Simulation summary

GFN1-xTB (tight binding) gives orthorhombic Hf1 S8 Ti1 Zr2 (space group C222) (+3% biaxial strain in the (100) plane, other dimensions held) (remark: doubtful) a mh* (harmonic average over directions) of 0.733 mₑ.

PBEsol predicts that orthorhombic Ge1 Pt2 Si1 (space group Pmc21) has an E_f of -0.61 eV atom⁻¹.